According to LDA (VWN), CdSnAs2 [P-4m2] (remark: doubtful: it includes the strain energy of another functional's geometry) has a relative energy vs. the I-42d polymorph of 21.78 meV atom⁻¹. According to r2SCAN, ZnGeAs2 [P-4m2] has a relative energy vs. the I-42d polymorph of 28.59 meV atom⁻¹.